compound & space group & case & method & result & experiment \\
\hline
perovskite HgTiO$_{3}$ & R-3c, no. 167 & - & r2SCAN & magnetic moment per atom 0.00 Bohr magnetons per atom & - \\
LaZrOs4 & P63mc & (10-10) surface & PBE & surface formation energy 1.84 J m⁻² & - \\
ordered CdBr$_{1.5}$Cl$_{0.5}$ & R-3m, no. 166 & - & r2SCAN+rVV10 & magnetic moment per atom 0.00 Bohr magnetons per atom & - \\
Mg3InP3 & P21/c & - & r2SCAN & calculated smallest direct band-gap energy E$_{g}$,dir 2.14 eV & - \\
RbLiO & P4/nmm & - & optB86b-vdW & magnetic moment per atom 0.00 Bohr magnetons per atom & - \\
Cd3BeTe4 & I-42m & - & r2SCAN & ρ$_{calc}$ 5.63 g/cm³; energy above the convex hull of competing phases 19 meV atom⁻¹; energy of cohesion 2.54 eV atom⁻¹ & - \\
WO$_{3}$ & P6$_{3}$cm, no. 185 & - & r2SCAN+rVV10 & calculated bandgap 2.32 eV & WO3 (monoclinic I (γ-WO3), P21/c): band gap 2.71 eV (powder, quasi-cubic crystals, mixed {002}, {200}, {020} facets) \\
(0 1 0)-oriented B33 ZrAl surface & - & - & r2SCAN & surface formation energy 1.91 J m⁻² & - \\